DFT (r2SCAN) gives ordered W0.5Mo0.5 (space group P4/nmm) an interband imaginary permittivity ε″ at 3 eV of 25 and an interband imaginary permittivity ε″ at 5 eV of 25.
DFT (r2SCAN) predicts that the Ba-Mg-Au compound BaMg4Au (space group Pmma) has an interband imaginary permittivity ε″ at 3 eV of 6.8 and an interband imaginary permittivity ε″ at 5 eV of 2.0.
DFT (r2SCAN) gives Ca6Sb2ON (space group Fm-3m) an interband imaginary permittivity ε″ at 3 eV of 5.8 and an interband imaginary permittivity ε″ at 5 eV of 7.9.
DFT (r2SCAN) predicts that lanthanum magnesium carbide (La3MgC4) (space group C2/m) has an interband imaginary permittivity ε″ at 3 eV of 5.9 and an interband imaginary permittivity ε″ at 5 eV of 6.0.
DFT (r2SCAN) gives Y2Cu4Ga3Sn (space group P-4m2) an interband imaginary permittivity ε″ at 0.5 eV of 61, an interband imaginary permittivity ε″ at 0.75 eV of 36, an interband imaginary permittivity ε″ at 1 eV of 25, an interband imaginary permittivity ε″ at 1.25 eV of 20, an interband imaginary permittivity ε″ at 1.5 eV of 18 and an interband imaginary permittivity ε″ at 2 eV of 13.
DFT (r2SCAN) predicts that the Ca-Y-In compound CaY3In4 (space group R-3m) has an interband imaginary permittivity ε″ at 0.5 eV of 22, an interband imaginary permittivity ε″ at 0.75 eV of 19, an interband imaginary permittivity ε″ at 1 eV of 34, an interband imaginary permittivity ε″ at 1.25 eV of 31, an interband imaginary permittivity ε″ at 1.5 eV of 29 and an interband imaginary permittivity ε″ at 2 eV of 26.
DFT (r2SCAN) gives the Ca-Y-In compound Ca2Y2In3 (space group R-3m) an interband imaginary permittivity ε″ at 0.5 eV of 47, an interband imaginary permittivity ε″ at 0.75 eV of 31, an interband imaginary permittivity ε″ at 1 eV of 29, an interband imaginary permittivity ε″ at 1.25 eV of 24, an interband imaginary permittivity ε″ at 1.5 eV of 19 and an interband imaginary permittivity ε″ at 2 eV of 17.
DFT (r2SCAN) predicts that Y2CaGeC (space group P4/mmm) has an interband imaginary permittivity ε″ at 0.5 eV of 13, an interband imaginary permittivity ε″ at 0.75 eV of 11, an interband imaginary permittivity ε″ at 1 eV of 14, an interband imaginary permittivity ε″ at 1.25 eV of 14, an interband imaginary permittivity ε″ at 1.5 eV of 14 and an interband imaginary permittivity ε″ at 2 eV of 14.
DFT (r2SCAN) gives LaRh3 (space group R-3m) an interband imaginary permittivity ε″ at 3 eV of 17 and an interband imaginary permittivity ε″ at 5 eV of 8.7.
DFT (r2SCAN) predicts that Ti2CuBi3 (space group P-4m2) has an interband imaginary permittivity ε″ at 3 eV of 23 and an interband imaginary permittivity ε″ at 5 eV of 9.1.
DFT (r2SCAN) gives the Y-Pd-Cu compound Y5Pd4Cu (space group P4/mmm) an interband imaginary permittivity ε″ at 3 eV of 5.5 and an interband imaginary permittivity ε″ at 5 eV of 11.
DFT (r2SCAN) gives Y5Mg4Zn (space group P4/mmm) an interband imaginary permittivity ε″ at 0.5 eV of 42, an interband imaginary permittivity ε″ at 0.75 eV of 23, an interband imaginary permittivity ε″ at 1 eV of 19, an interband imaginary permittivity ε″ at 1.25 eV of 21, an interband imaginary permittivity ε″ at 1.5 eV of 22 and an interband imaginary permittivity ε″ at 2 eV of 16.